Computed values

Compound, Symmetry, System, Theory, Remark, Result
ScZr4Os5, C2/m, -, "Ziman's formula (on r2SCAN's electron-phonon coupling, with PBEsol's spin-orbit correction)", -, "rise of the phonon-limited resistivity with temperature at 300 K in r2SCAN, with any correction for spin-orbit coupling 0.367 % per K"
TlTaWO6, Ima2, temperature: 300, r2SCAN, -, lattice thermal conductivity along c at 300 K by the Boltzmann equation in r2SCAN 1.48 W/(m K)
Ba2ZnP2, Ibam, -, DD-r2SCANH with spin-orbit coupling, -, calculated band gap 1.4 eV
Ga2Te5 (digallium pentatelluride), I4/m, temperature: 300, HSE06+D3, -, lattice thermal conductivity along c at 300 K by the Boltzmann equation in HSE06 3.80 W/(m K)
Y4Sb3Te3, P4mm, -, r2SCAN+rVV10, -, net moment 0.0 μB per atom
SbAsTe3, P21/m, -, r2SCAN+rVV10, -, net moment 0.0 μB per atom
Na6ZnO4, P63mc, -, r2SCAN, -, calculated least direct gap 2.21 eV
Sr3AuSn3, C2/m, -, r2SCAN, -, product of λ and the phonons' mean square energy in r2SCAN 32 meV²; logarithmic mean energy of the phonons that couple in r2SCAN 8.7 meV
ZnNiO3, R-3, "temperature: 600, bands: hse06, doping: 21", r2SCAN's bands fitted to HSE06's (with spin-orbit coupling), -, "band gap of the bands used, in HSE06 with spin-orbit coupling, negative for an overlap 2.58 eV"
MgHf2CoNi2Sb3, I-4m2, -, r2SCAN, -, net moment 0.0 μB per atom
RbBa2SiO4F, I4/mcm, -, "r2SCAN, of the electrons alone, at long wavelengths", -, birefringence 0.026; refractive index 1.738
Tl2PbVO4, Pnma, -, r2SCAN+U, the magnetic order is undecided, net moment 0.1 μB per atom
TaOBr2, C2/m, -, vdW-DF-cx, -, energy of formation -1.6 eV per atom
Tb7P2S6, Fm-3m, -, r2SCAN, -, least plasma energy over polarisations 4.32 eV; ratio of the second-greatest to the greatest of the three principal plasma energies 1; share of sunlight that a flat surface absorbs 55 %; transmittance of daylight through a film 200 nm thick 24 %; plasmonic quality −ε1/ε2 at 555 nm 0.00; reflectance at 555 nm 10 %
Eu2Cu3Ag6In8, R-3m, -, "a learned potential, on a structure that the potential relaxed and DFT didn't", -, "volume by a learned potential, on a structure that it relaxed and DFT didn't 20.02 Å³ per atom; formation energy by a learned potential, on a structure that it relaxed and DFT didn't -0.230 eV per atom; energy above rivals by a learned potential, on a structure that it relaxed and DFT didn't 15 meV per atom"
ordered Hf0.25Zr1.75O3S, P2221, -, "r2SCAN, harmonic", -, "lowest optical phonon at Γ (negative if imaginary) by r2SCAN 46 cm⁻¹; highest phonon at Γ without the LO shift by r2SCAN 720 cm⁻¹; lowest phonon among the waves that double the cell (negative if imaginary) by r2SCAN 22 cm⁻¹; most imaginary phonon (negative, or 0 if there is none) by r2SCAN 0 cm⁻¹; top of the phonon spectrum by r2SCAN 727 cm⁻¹; mean phonon frequency by r2SCAN 338 cm⁻¹"